1. molybdenum phosphide in #156, Br_{P} defect, on 1 of 18 sublattice sites: hybrid DFT (HSE06) energy of substitution 4.16 eV
2. InGa6P7 in P1, Zn substituting for Ga (site 2 of 3), 1 in 12: DFT (r2SCAN) (remark: doubtful) energy of substitution 1.00 eV
3. CaSi3 in #139, Mg_{Ca} defect (17-fold site), on 1 of 16 sublattice sites: AM05 (remark: doubtful: it includes the strain energy of another functional's geometry) energy of substitution 1.64 eV
4. CoAgCu5 in #1, Pd_{Cu} defect (next to 1 Ag, 1 Co and 10 Cu), on 1 of 20 sublattice sites: DFT (r2SCAN) energy of substitution -0.42 eV
5. Ta2Ru3Pd3 in Pmmm, Zn substituting for Pd (next to 2 Pd, 6 Ru and 4 Ta), 1 in 12: DFT (r2SCAN) energy of substitution 0.08 eV
6. Hf4ZrS5Se5 in #8, P_{Se} defect (site 5 of 5), on 1 of 10 sublattice sites: r2SCAN+D3(BJ) energy of substitution 2.40 eV
7. Hg4S2SeTe in #121, As_{Te} defect, on 1 of 4 sublattice sites: hybrid DFT (HSE06) (remark: doubtful: it includes the strain energy of another functional's geometry) energy of substitution 1.39 eV
8. Sn3Ge2 in C2, Sb substituting for Sn (site 1 of 6), 1 in 18: PET-OMat-S (machine-learned potential) energy of substitution 0.17 eV